Simulation summary

r2SCAN+rVV10 run on orthorhombic Sc3HfSb4 in Cmmm, no. 65 finished: elastic constant (C44) = 31.6 GPa, elastic constant (C55) = 82.3 GPa, elastic constant (C66) = 31.6 GPa